| Crystal | Symmetry | System | Method | Ionization potential [eV] |
|---|---|---|---|---|
| SrV3O7 | Pmmn | (001) surface, ending in Sr over 2 O, O and 2 V, from the bulk band edges | HSE | 4.21 |
| K₂PdS₈O₂₆(010) | P1̄, no. 2 | O termination above O and O, from the bulk band edges | r²SCAN | 7.72 |
| silver monofluorophosphate(001) | C2/c, no. 15 | a half-occupied layer of Ag termination above F, from the bulk band edges | HSE | 7.49 |
| ordered Ba₀.₇₅Ca₀.₂₅O(100) | Amm2, no. 38 | BaCaO₂ termination above Ba₂O₂, from the bulk band edges | r²SCAN | 3.49 |
| antimony trisulfide(010) | P1̄, no. 2 | S termination above S and Sb, from the bulk band edges | HSE | 6.62 |
| LaV(PO₄)₂(100) | C2, no. 5 | O termination above O, from the bulk band edges | HSE | 8.42 |
| AgNbO(SeO₃)₂(110) | Cmcm, no. 63 | O termination above a half-occupied layer of Ag, Se and 3 O, from the bulk band edges | HSE | 6.93 |
| NaFeZr₂F₁₁(111̄) | C2/m, no. 12 | F termination above F and Zr, from the bulk band edges | r2SCAN+U | 6.12 |